DFT results

We ran DFT (PBEsol) on CaMoN2 (P63/mmc) and found that its bulk modulus is 237 GPa. When Sr2ZrTiO6 (C2/m, No. 12) is calculated with SevenNet-0 (machine-learned potential), the bulk modulus is 157 GPa. When Na2MgSiSe4 (I-42m, No. 121) is calculated with DFT (PBEsol), the bulk modulus is 30 GPa. We ran DFT (PBEsol) on Zr2VTa (R-3m, No. 166) (remark: not the ground state) and found that its bulk modulus is 124 GPa. When NbAu3 (P4/mmm, No. 123) is calculated with hybrid DFT (HSE06), the bulk modulus is 165 GPa. We ran DFT (PBEsol) on LiCuInAlTeS3 (P1, No. 1) and found that its bulk modulus is 54 GPa. We ran DFT (PBEsol) on Ti2NbNi (P4/mmm, No. 123) and found that its bulk modulus is 155 GPa. We ran DFT (PBEsol) on Na2Au2SnPbO4 (C2, No. 5) and found that its bulk modulus is 44 GPa.